{"formula": "gaseous Ru(CH3O)F4", "xc": "PW6B95-D3(BJ)//ωB97X-D3(BJ)", "energy of the doublet relative to the quartet [kJ/mol]": 37.2}
{"formula": "gaseous Ru(CH3CH2O)F4", "xc": "PBE0-D3(BJ)//ωB97X-D3(BJ)", "energy of the doublet relative to the quartet [kJ/mol]": 44.8}